| formula | symmetry | method | magnetic moment [μB per atom] |
|---|---|---|---|
| Al$_{2}$C | P$\bar{3}$m1, no. 164 | r2SCAN meta-GGA | 0.0 |